Simulation summary

DFT-LDA predicts that a neutral native Si interstitial in CoNiSi4 in P4/mmm (-1% biaxial strain in the (001) plane, 24-atom supercell) has an average DOS within approximately ±0.4 eV of the Fermi level of 0.222 states/eV per atom.
GGA-PBEsol gives a neutral Ag vacancy defect (next to 4 Ag, 4 Ni and 4 Sn) in Ag3CuNi2Sn2 in Amm2 (32 atoms per supercell, pure elements as reference) a defect formation enthalpy ΔHf of 0.34 eV.